Computed values

Crystal, System, Functional, Remark, "Infrared intensity (per cell, field normal to the surface) [km/mol]"
α-cristobalite SiO2(101) surface with 4.9 single silanol groups per nm², "band of the O-H stretch of weakly hydrogen-bonded OH bonded to Si (3 modes per cell) at the reacting site after the step O-SiMe3* + WF6 → O-WF5* + SiMe3F (earlier: SiMe3(NMe2) binds at O-H and loses NMe2 as HNMe2), computational cell 1.6 nm² in area", rev-vdW-DF2, not checked against measurements; the product may have lower forms, 64
Si(110) slab with H atoms on the remaining surface sites, "band of the bend of SiH bonded to three Si (4 modes per cell) beside the reacting site before the step PH3(g) → PH2* + H* (at two bonded surface atoms (bare Ge and bare Ge)), computational cell 1.3 nm² in area", rev-vdW-DF2, not checked against measurements, 1.6